Task: estimate the r2SCAN ΔSCF on r2SCAN+rVV10 geometries result for a C atom (in C8H10O2Ru; bonded to O and Ru; one of 2 alike) of the adsorbed product of the step Ru(dmbd)(CO)3 → Ru(dmbd)(CO)2* + CO (dmbd = 2,3-dimethylbutadiene) on β-Si₃N₄ (0001) with surface densities of 6.0 nm⁻² for NH₂ and 6.0 nm⁻² for NH (adsorbate coverage of 0.67 per nm²) (remark: its lab check passed, but had no case like this; the product may have lower forms).
Answer: C 1s binding energy (referenced to the vacuum level of the adsorbate-free surface, calibrated to one measured line) 290.45 eV

Q: What does ωB97M-V/SMD//B3LYP-D4 give for the first intermediate in the aqueous cleavage of the Ge-O bond of Ge(OH)2F-OSiH3 (a cluster model of SiGe's oxide) by acid hydrolysis with H3O⁺ (3 further explicit waters, etchant at 1 mol/L, associative path; at this point: adduct)?
A: The Wiberg bond order (WBO) of the germanium–oxygen bond to the leaving group is 0.73, the intrinsic atomic orbital partial charge on the central germanium atom is 1.80 e and the q_IAO(leaving O) is -0.98 e.

Task: estimate the RPBE//rev-vdW-DF2 result for the reaction CH3C(O)2CC(CH)O* → CH3C(O)O* + CHC(C)O* on Ru(10-15) (remark: not checked against measurements).
Answer: reaction energy relative to isolated adsorbed species, without coadsorbate interactions -1.63 eV

Task: estimate the LC-ωPBE-D3(BJ)/SMD//B3LYP-D4 result for the reaction in water in which peracetic acid oxidizes the Si–Si bond of Si(SiH₃)₃–SiH₃ (a molecular model of silicon) (oxidation in a single elementary step, 1 molar etchant, 3 more waters included explicitly) (remark: this method missed its lab check; the change with temperature is unreliable).
Answer: log10 of the pseudo-first-order Eyring rate constant per bond in s⁻¹ at 80 °C and 1 mol/L etchant -7.4

Q: What does RPBE on r2SCAN geometries give for Te substituting for Cu at the unstable stacking fault for 1/6[112̄] slip on (111) in Cu (copper) [Fm3̄m, no. 225] (remark: not checked against measurements)?
A: The segregation energy at the site closest to the fault plane (negative = bound) is -0.182 eV.

Q: What does HSE06 give for an N vacancy in a stack of monoclinic HfO₂(001) sandwiched between TaN(001) electrodes (in the interfacial atomic layer of the electrode at interface 1, 5 Ta nearest neighbours, areal density 7.5×10¹³ cm⁻²) (remark: one site in one model; not checked against measurements)?
A: The E_f at the electrode's EF (N₂ molecule reference) is 2.60 eV.

Q: What does LAK on r2SCAN geometries give for an O atom (bonded to 1 In, 1 Ga and 2 Zn; 2.98 Å from the defect) at an O vacancy holding one H (charge -1; as H on metal; the missing O was bonded to 1 In and 3 Zn; nearest metals Zn at 1.7 Å, Zn at 1.9 Å, Zn at 2.6 Å, In at 3.1 Å and Ga at 3.3 Å) in InGaZnO₄ (amorphous) (remark: such values missed their lab check; a learned potential made the glass; metals trap two of the electrons, and in HSE06 such forms are almost never as stable as charge +1)?
A: The ¹⁷O quadrupolar coupling constant C_Q is 2.67 MHz.

Task: estimate the ωB97M-V//ωB97X-D3(BJ) result for gaseous WO2Br2 (name: dibromodioxotungsten).
Answer: W 5d character of the excess-electron orbital in the relaxed anion 60 %, Br 4p character of the excess-electron orbital in the relaxed anion 20 %, O 2p character of the excess-electron orbital in the relaxed anion 10 %, W 6s character of the excess-electron orbital in the relaxed anion 5 %, excess-electron MO fraction outside the free atoms' occupied AO shells (optimized anion) 4 % and root-mean-square radius of the excess electron's orbital at the optimized anion geometry 1.8 Å

Task: estimate the RPBE//rev-vdW-DF2 result for W(CH₃)₆* → W(CH₃)₅* + CH₃* on Si-terminated tetragonal WSi₂(112) (remark: this method puts whole depositions too far uphill).
Answer: reaction energy relative to isolated adsorbed species, without coadsorbate interactions -1.31 eV

Task: estimate the r2SCAN with semicore states result for an O atom (bonded to 1 In, 1 Ga and 1 Zn at 1.88 to 2.12 Å) in amorphous In-Ga-Zn-O (In:Ga:Zn = 3:1:1) (defect-free quenched configuration #1) (remark: such values missed their lab check; a learned potential made the glass).
Answer: ¹⁷O quadrupolar coupling constant C_Q 5.75 MHz

Q: What does ωB97M-V/C-PCM//B3LYP-D4 give for the aqueous cleavage of the Si-O bond of Si(OH)-O at a corner of the prism Si6O9, on the edge between its two triangles, whose other corners bear H (a cluster model of SiO2) by HF with H3O⁺ (3 further explicit waters, etchant at 1 mol/L, its parts already together, a second alternative to the lowest path found, associative path) (remark: this method missed its lab check)?
A: The activation free energy at 25 °C (largest rise from the reactants or any earlier minimum) is 81.1 kJ/mol.

Task: estimate the HSE06 result for polar orthorhombic (Pca21) Hf₀.₂₅Zr₀.₇₅O₂ with Ge on 3.12% of the cation sites (zero stress, one Zr₂₄Hf₇GeO₆₄ special quasirandom structure (SQS)) (remark: not checked against measurements).
Answer: average high-frequency dielectric constant ε∞ 4.60